Compound; Space group; Case; Functional; Remark; Formation energy from the elements [eV atom⁻¹]
SrFeB; P4/nmm; -; PBEsol; -; -0.2
AgInBi; Immm; -; r²SCAN+SOC; doubtful: it includes the strain energy of another functional's geometry; 0.1
Ta₄Mo₅; Fmmm; -; LDA; doubtful: it includes the strain energy of another functional's geometry; -0.1
SnGeSe4; P2/m; sheet, 1 layer; rev-vdW-DF2; -; -0.1
Ti₆Al₂C; Fm-3m; -; PBEsol; -; -0.4
MgHfAs₂; R3m; -; PBEsol; -; -0.7
CdSr₄O₅; C2/m; -; r2SCAN; -; -2.6
Ge7Si5C2; R3m; -; LAK; doubtful: it includes the strain energy of another functional's geometry; 0.4